Calculated properties

Rb7O3F [Cmcm, #63]
functional: DFT-r2SCAN
V/N: 26.9 Å3/atom

NiWO4 [P2/c]
functional: DFT-HSE06
calculated bandgap energy: 3.95 eV
measured: band gap 2.97 eV (wolframite)

theta-TaN [P-6m2, #187], O in an interstitial position
functional: DFT-PBEsol
binding energy Eb of one inserted O atom: -0.20 eV
relaxation volume of one O interstitial: 10.2 Å³
net cell magnetic moment change ΔM for one added O atom: 0.00 μ_B

double perovskite Sr2NiWO6 [I4/m, #87], (100) slab
functional: r²SCAN+U+rVV10
IP: 6.04 eV

XA-type Fe2CoSi
functional: DFT-r2SCAN
E_surf for the lowest-energy termination of the most easily formed face: 2.04 J/m²
electron work function for the energetically most favorable surface orientation and termination: 4.67 eV

MnGe2O6 [P42/mnm, #136]
functional: DFT-HSE06
calculated direct gap Eg^dir: 3.27 eV
density: 5.92 g/cm3
signed distance to the hull of all other phases (positive above): 2 meV per atom

paulmooreite (Pb2As2O5)
functional: DFT-r2SCAN
STH level depth: 1.29 eV
self-trapped hole (STH) binding energy: 0.49 eV
energy level above the VBM of a hole self-trapped on O: 0.00 eV

YFe2Ge2 [I4/mmm]
functional: DFT-r2SCAN
net magnetic moment μ: 1.06 μ_B/atom

Sr4Bi6O19 [I23], interstitial H
functional: DFT-r2SCAN
relaxation volume of one H interstitial: -1.8 Å³
net cell magnetic moment change ΔM for one added H atom: 0.00 μ_B

Cr2Rh3 [I4/mmm, #139]
functional: DFT-r2SCAN
enthalpy of formation: -0.13 eV/atom

TmYO2(O2) [Cm, #8]
functional: DFT-r2SCAN
enthalpy of formation: -3.28 eV/atom

NiCu8 [I4/mmm, #139]
functional: DFT-r2SCAN
bulk modulus B0: 171 GPa

HfTe3 [P21/m, #11], (10-3) slab
functional: r²SCAN+rVV10
γ_surf: 0.30 J/m²

K2CuVSe4 [Fddd], temperature: 300, doping: 20
functional: r²SCAN's bands with HSE06's correction to the gap (with spin-orbit coupling)
calculated band gap with SOC (negative for band overlap): 1.91 eV

Fe3Ni8 [P4/mmm]
functional: DFT-r2SCAN
enthalpy of formation: -0.13 eV/atom

HfMnSb2 [P-3m1, #164]
functional: DFT-r2SCAN
density: 8.45 g/cm3
signed distance to the hull of all other phases (positive above): -13 meV per atom
atomisation energy per atom: 4.11 eV/atom
N(EF): 0.38 per eV per atom